DFT results

Within r²SCAN, arsenic hopping between interstitial positions in zincblende ZnS (path: the lowest for long-range travel, charge -1) (remark: a rival form or path lies close; not checked against measurements) is found to have a lowest principal value of the saddle's elastic dipole less the ground state's orientation average (positive if it expands the crystal) of -7.3 eV, a middle principal value of the saddle's elastic dipole less the ground state's orientation average (positive if it expands the crystal) of -0.9 eV and a highest principal value of the saddle's elastic dipole less the ground state's orientation average (positive if it expands the crystal) of 3.2 eV. Within GGA-PBEsol, antimony hopping between interstitial positions in wurtzite BeO (P6_3mc) (path: the lowest for long-range travel within one plane, charge -1) (remark: a rival form or path lies close; not checked against measurements) is found to have a lowest principal value of the saddle's elastic dipole less the ground state's orientation average (positive if it expands the crystal) of -12.2 eV, a middle principal value of the saddle's elastic dipole less the ground state's orientation average (positive if it expands the crystal) of -5.1 eV and a highest principal value of the saddle's elastic dipole less the ground state's orientation average (positive if it expands the crystal) of 21.1 eV. Silicon hopping between interstitial positions in α-CaF2 (path: the lowest for long-range travel, charge 0) was studied in r²SCAN (remark: a rival form or path lies close; not checked against measurements), where its lowest principal value of the saddle's elastic dipole less the ground state's orientation average (positive if it expands the crystal) equals -4.8 eV, its middle principal value of the saddle's elastic dipole less the ground state's orientation average (positive if it expands the crystal) equals -2.1 eV and its highest principal value of the saddle's elastic dipole less the ground state's orientation average (positive if it expands the crystal) equals 7.6 eV. Within r²SCAN, Ti migration by the interstitial mechanism in cubic Y2O3 (Ia-3) (path: the lowest for long-range travel, charge +4) (remark: depends on the cell's size; not checked against measurements) is found to have a lowest principal value of the saddle's elastic dipole less the ground state's orientation average (positive if it expands the crystal) of -15.4 eV, a middle principal value of the saddle's elastic dipole less the ground state's orientation average (positive if it expands the crystal) of -1.0 eV and a highest principal value of the saddle's elastic dipole less the ground state's orientation average (positive if it expands the crystal) of 12.6 eV. Re migration by the vacancy mechanism in Pt (Fm-3m) (path: the lowest for long-range travel, on Pt's site, paired with a vacancy of Pt) was studied in RPBE (remark: the same calculation in PBEsol missed its lab check), where its lowest principal value of the saddle's elastic dipole less the ground state's orientation average (positive if it expands the crystal) equals 0.6 eV, its middle principal value of the saddle's elastic dipole less the ground state's orientation average (positive if it expands the crystal) equals 6.4 eV and its highest principal value of the saddle's elastic dipole less the ground state's orientation average (positive if it expands the crystal) equals 13.9 eV. Migration of the P(Si)–V(Si) pair in β-SiC (path: the lowest for long-range travel, charge 0) was studied in r²SCAN (remark: a rival form or path lies close; not checked against measurements), where its lowest principal value of the saddle's elastic dipole less the ground state's orientation average (positive if it expands the crystal) equals 1.4 eV, its middle principal value of the saddle's elastic dipole less the ground state's orientation average (positive if it expands the crystal) equals 14.0 eV and its highest principal value of the saddle's elastic dipole less the ground state's orientation average (positive if it expands the crystal) equals 24.0 eV. Within HSE06, Br migration by the interstitial mechanism in rhombohedral LaAlO3 (R-3c) (path: the lowest for long-range travel, charge -1) (remark: rough, as the host's stress is far from linear; a rival form or path lies close; an unconfirmed saddle; not checked against measurements) is found to have a lowest principal value of the saddle's elastic dipole less the ground state's orientation average (positive if it expands the crystal) of -3.8 eV, a middle principal value of the saddle's elastic dipole less the ground state's orientation average (positive if it expands the crystal) of 2.6 eV and a highest principal value of the saddle's elastic dipole less the ground state's orientation average (positive if it expands the crystal) of 4.3 eV. Migration of the Ta(Ti)–V(Ti) pair in α-Ti (path: the lowest for long-range travel) was studied in RPBE (remark: a rival form or path lies close; the same calculation in PBEsol missed its lab check), where its lowest principal value of the saddle's elastic dipole less the ground state's orientation average (positive if it expands the crystal) equals -5.1 eV, its middle principal value of the saddle's elastic dipole less the ground state's orientation average (positive if it expands the crystal) equals -4.2 eV and its highest principal value of the saddle's elastic dipole less the ground state's orientation average (positive if it expands the crystal) equals 4.4 eV.